Simulation summary

With DD-r2SCANH, we obtain for Pb2HgS2I2 (C2/m) a calculated band gap of 2.99 eV.

Calculations on ordered Ba1.5Ca0.5Ag2SeTeF2 (I4mm) ((001) biaxial strain, ε_∥ = +2.4%, ε_⊥ = 0) with r²SCAN yield a calculated smallest direct gap of 1.411 eV.

With PET-OMat-S (machine-learned potential), we obtain for Co2Pt5Ni3 (C2/m) (-0.8% biaxial strain in the (001) plane) a volume of 13.3 Å³ per atom.

Calculations on Co2Pt6Ni (Fmmm) with GGA-PBEsol yield a formation energy of -0.09 eV per atom.

With HSE, we obtain for ordered Cd2Ge0.5Si0.5O4 (P2/m) (+0.8% (010) biaxial strain) a lattice constant a of 5.509 Å, a lattice constant b of 2.959 Å, a lattice constant c of 9.717 Å, a density of 7.111 g/cm³, a mean distance to the nearest neighbour of 1.984 Å and a shortest distance from Si to its first shell of neighbours of 1.751 Å.

Calculations on Ag7Cu (P4/mmm) (+2% (110) biaxial strain) with r²SCAN yield a density of states within about 0.2 eV of the Fermi level of 0.271 states/eV per atom, an energy relative to the unstrained cell of 3.324 meV/atom and a mean in-plane stress, positive in tension of 1.580 GPa.

Calculations on C26H18Se2 (P-1) (at 2 GPa) with HSE06+D3(BJ) (remark: doubtful: the cell isn't fully relaxed; without LO-TO splitting) yield a highest zone-center phonon frequency of 3268 cm⁻¹.

Calculations on α-uranium with PBEsol+SOC yield a bulk modulus of 164 GPa. In the lab, it shows a bulk modulus of 113 GPa (α, ultrasound velocity).

With MS1, we obtain for KAg3CdC6N6 (P312) (+0.5% (0001) biaxial strain) a calculated smallest direct gap of 2.799 eV.

Calculations on Y2Pt4PbGa (P312) with BEEF-vdW yield a calculated band gap of 0.00 eV.

Calculations on Sc2TaCo (Imm2) with PET-OMat-S (machine-learned potential) yield a formation energy of -0.06 eV per atom.

Calculations on krypton (Im-3m) (at 1 GPa) with HSE06+D3 yield a calculated smallest direct gap of 8.745 eV. In the lab, Kr (solid, Fm-3m) at ambient pressure shows a band gap of 11.7 eV (from Wannier series limit, n=2 and 3 lines, optical exciton series).

Calculations on NaAlTe2 (I-42d) with HSE yield a mean electron effective mass of 0.22 electron masses.

With HSE06+D3, we obtain for AsSeBr (P63mc) a calculated band gap of 1.65 eV.

Calculations on C11H12FIN4O3 (P1) with TASK (remark: doubtful) yield a mean electron effective mass of 2.42 electron masses.

Calculations on Ba5SrTi4O14 (Amm2) (+0.5% uniaxial strain along [001]) with GGA-PBEsol yield a calculated band gap of 1.91 eV.

With r²SCAN, we obtain for BaFe3O4 (Cmmm) a density of states within about 0.2 eV of the Fermi level of 0.380 states/eV per atom, a spin polarisation near the Fermi level of -26.36 % and a largest spin moment on one atom of 3.279 μB.

With GGA-PBEsol, we obtain for Rb2HfClBr5 (I4mm) (remark: without LO-TO splitting) a highest zone-center phonon frequency of 293 cm⁻¹.

Calculations on Zn2MgWO6 (P21/c) with SevenNet-l3i5 (machine-learned potential) yield a bulk modulus of 140 GPa.

Calculations on Ba2PbAl (R3m) with GGA-PBEsol yield a volume of 42.9 Å³ per atom.

Calculations on TiPt2Al4 (R-3m) (-0.75% (11-20) biaxial strain) with r²SCAN yield a net magnetic moment of 0.13 μB per atom.

With r2SCAN+rVV10, we obtain for Sn3ZrSSe7 (Cm) a density of 5.502 g/cm³, a mean distance to the nearest neighbour of 2.662 Å, a lattice constant a of 25.48 Å, a lattice constant b of 3.794 Å, a lattice constant c of 6.637 Å and a β of the conventional cell of 103.8 °.

Calculations on Co2NiSn (P4/mmm) with GGA-PBEsol (remark: doubtful: it relaxed to a cell whose proportions differ from the given one's by over 8%) yield a volume of 12.4 Å³ per atom.

With r²SCAN, we obtain for CrAu3 (Pm-3m) a net magnetic moment of 1.15 μB per atom.